DFT results

1. V2PtC (vanadium platinum carbide) (space group P6_3/mmc): r2SCAN meta-GGA interband ε2 (0.5 eV) 55, interband ε2 (0.75 eV) 41, interband ε2 (1 eV) 49, interband ε2 (1.25 eV) 34, interband ε2 (1.5 eV) 31, interband ε2 (2 eV) 38
2. chromium diarsenide (CrAs2) (space group Pnnm): r2SCAN meta-GGA net moment 0.00 μB/atom
3. Hf-Pd-In compound Hf2Pd2In (space group P4/mbm): r2SCAN meta-GGA electrons per atom (filled shells, Hf 5d) 2.9, band centre from the Fermi level (filled shells, Hf 5d) -2.67 eV, electrons per atom (filled shells, Pd 4d) 9.1, band centre from the Fermi level (filled shells, Pd 4d) -4.13 eV, electrons per atom (filled shells, In 5s) 1.1, band centre from the Fermi level (filled shells, In 5s) -6.13 eV
4. Hf4GaC2 (hafnium gallium carbide) (space group Cmcm): r2SCAN meta-GGA field gradient Vzz (Ga) 3.65 ×10²¹ V/m², field gradient's asymmetry (Ga) 0.02, quadrupole coupling size (Ga) 15.1 MHz, highest NQR line (Ga) 7.56 MHz, field gradient Vzz (C) -0.36 ×10²¹ V/m², field gradient's asymmetry (C) 0.75
5. Rb2TlYCl6 (space group P21/c): r²SCAN shifted to the HSE06 gap with spin–orbit coupling refractive index at long wavelengths 1.73, electronic permittivity 2.98, refractive index at 589 nm 1.76, birefringence at long wavelengths 0.013, birefringence at 589 nm 0.015, Abbe number 30
6. CuPdAsO6 (space group P-31c): r2SCAN meta-GGA states at the Fermi level per eV per atom of its element (Cu 3d) 0.69, states at the Fermi level per eV per atom of its element (Pd 4d) 0.29, states at the Fermi level per eV per atom of its element (As 4s) 0.006, states at the Fermi level per eV per atom of its element (As 4p) 0.016, states at the Fermi level per eV per atom of its element (O 2p) 0.27
7. Sr2Pt4InAl3 (space group P-4m2): r2SCAN meta-GGA absorption of a small sphere in water (400 to 700 nm) 30 μm²/μm³, absorption of a small sphere in water (700 to 1350 nm) 4.5 μm²/μm³
8. Ti-Rh-Zn compound Ti4RhZn (space group P4/mmm): r2SCAN meta-GGA shear modulus 74.1 GPa, Young's modulus 190 GPa, Poisson ratio 0.28, density 6.36 g/cm³, hydrostatic bulk modulus 143 GPa, universal anisotropy index 0.79
9. Ag2BeSnTe4 (silver beryllium tin telluride) (space group I-42m): r²SCAN+rVV10 states at the Fermi level per eV per atom of its element (Ag 4d) 0.024, states at the Fermi level per eV per atom of its element (Sn 5s) 0.037, states at the Fermi level per eV per atom of its element (Sn 5p) 0.003, states at the Fermi level per eV per atom of its element (Te 5s) 0.003, states at the Fermi level per eV per atom of its element (Te 5p) 0.081
10. AgSe3 (space group I4/mmm): r2SCAN meta-GGA electrons per atom (filled shells, Ag 4d) 9.8, band centre from the Fermi level (filled shells, Ag 4d) -4.11 eV, electrons per atom (filled shells, Se 4p) 4.2, band centre from the Fermi level (filled shells, Se 4p) -3.69 eV
11. Cr-Co-Ir compound Cr3CoIr4 (space group I4/mmm): r2SCAN meta-GGA net moment 0.00 μB/atom
12. Mo-Rh-Pt compound MoRh4Pt4 (space group I4/mmm): r2SCAN meta-GGA unscreened plasma energy of free electrons 5.57 eV, least unscreened plasma energy over polarisations 5.47 eV, plasmonic quality −ε1/ε2 at 633 nm 0.63, sunlight absorbed by an opaque piece 23 %, daylight through a 10 nm film 9 %, width of hyperbolic range 0.00 eV
13. Sr2RhPdAl4 (space group Amm2): r2SCAN meta-GGA shear modulus 36.1 GPa, Young's modulus 89.7 GPa, Poisson ratio 0.24, density 4.58 g/cm³, hydrostatic bulk modulus 55.1 GPa, universal anisotropy index 0.71
14. Ba2Pt6SnSb (barium platinum tin antimonide) (space group C2/m): r2SCAN meta-GGA volume 24.1 Å³/atom
15. ZrV3O9 (space group Cc): HSE06 hybrid DFT calculated least direct gap 1.90 eV
16. Hf-Ag-Zn compound HfAgZn11 (space group C2/m): r2SCAN meta-GGA mean interband ε2 from 800 to 2500 nm 45